[G0W0 from r²SCAN (with r²SCAN's spin-orbit coupling added)] Cd₄OS₃ in I4̄2m, tetragonal: calculated least direct gap by G0W0 with spin-orbit coupling = 1.68 eV, calculated excess of the least direct gap over the band gap by G0W0 with spin-orbit coupling = 0.00 eV
[G0W0 from r²SCAN (with r²SCAN's spin-orbit coupling added)] palmierite-type Ba₃V₂O₈: calculated least direct gap by G0W0 with spin-orbit coupling = 6.34 eV, calculated excess of the least direct gap over the band gap by G0W0 with spin-orbit coupling = 0.20 eV